First-principles data

According to optB88-vdW//r2SCAN+rVV10, the reaction [C2H2N3]* + Ru(tmm)(CO)3 → [C2H2N3]Ru(tmm)(CO)2* + CO (Ru(tmm)(CO)3 = tricarbonyl(trimethylenemethane)ruthenium) at a full inhibitor layer of 1,2,4-triazole (bound by triazole → C2H2N3* + ½ H2; 5.6 per nm²), less one molecule per cell, on clean TiN(100) surface (1.78 nm² cell) (remark: not checked against measurements; its electronic state is in doubt) has a transition-state energy (relative to the separated reactants) of 0.51 eV, an activation barrier (from the adsorbed state) of 1.53 eV, a reaction energy (from the separated reactants to the adsorbed products) of 0.04 eV and a reaction energy (from the separated reactants to the separated products) of 0.26 eV.
According to ωB97M-V//ωB97X-D3(BJ), the reactant complex of the gas-phase oxidative addition RhCl3 + SiH4 → RhH(SiH3)Cl3 (singlet) (remark: not checked against measurements; a ground state's spin is unsure) has an enthalpy at 298 K relative to the separated reactants of -52.4 kJ/mol.
At the PBE0-D3(BJ)/SMD//B3LYP-D4 with no outer waters level, the aqueous equilibrium [Hf(OH)4(H2O)2] + HNO2 ⇌ [Hf(NO2)(OH)3(H2O)2] + H2O (ligand, in any protonation state: nitrite) (remark: not checked against measurements, and ωB97M-V/SMD's mean absolute error on binding constants is 8.1 log units) shows a log10 of the equilibrium constant at 25 °C of 5.8.
At the rev-vdW-DF2 level, AlH3 adsorbed on W(110) shows a shortest bond from adsorbate Al to surface W of 2.67 Å, a shortest bond from adsorbate H to surface W of 1.81 Å and a longest Al-H bond length within the adsorbate of 1.83 Å.
At the HSE level, C_O in α-Al2O3 (charge -1, spin 1/2, about C2 symmetry, nucleus: Al with 1 C at 1.88 Å and 5 O at 1.88 to 2.06 Å, 1.88 Å from the atom with the most spin, mean of 2 alike) (remark: the isotropic part lacks core polarization) shows an isotropic ²⁷Al hyperfine coupling a of -12.0 MHz and an axial ²⁷Al hyperfine coupling b (A∥ = a + 2b) of 3.62 MHz.
According to r²SCAN, Si3Ge (P-4m2) with B on 3.12% of the Ge sites (3.8×10²⁰ cm⁻³) (ordered alloy, periodic array of neutral dopants, at the undoped r2SCAN lattice, no spin-orbit coupling) (remark: not checked against measurements) has a Fermi level below the valence band edge of 0.185 eV and a Fermi level below the conduction band edge of 0.742 eV.
At the PBEsol ΔSCF on HSE06 geometries level, an O atom (bonded to 2 Si at 1.64 to 1.65 Å with an angle of 152°; 1.6 Å from the defect's centre; 0.1 Å into the Si from the Si/SiO2 interface at the channel's lower face) at a Si dangling bond (backed by two Si and one O) (charge 0; spin moment 1 μB; 0.6 Å into the Si from the Si/SiO2 interface at the channel's lower face) in a stack of HfO2/SiO2 on Si(001) (model 2) (remark: atoms' shifts narrowly missed their lab check; one small model of the interface) shows an initial-state part of the O 1s shift (relative to the same atom without the defect) of 0.09 eV and a final-state (screening) part of the O 1s shift (relative to the same atom without the defect) of -0.18 eV.
According to HSE06 on r2SCAN geometries, a Ga atom (bonded to 4 O; 3.46 Å from the defect) at an O vacancy (charge 0; the missing O was bonded to 1 In, 2 Ga and 1 Zn; nearest metals Ga at 1.5 Å, Ga at 1.7 Å, Zn at 2.2 Å, In at 2.4 Å and Ga at 3.5 Å) in InGaZnO4 in the amorphous phase (remark: such values missed their lab check; a learned potential made the glass) has a quadrupole coupling C_Q of ⁷¹Ga of 18.3 MHz.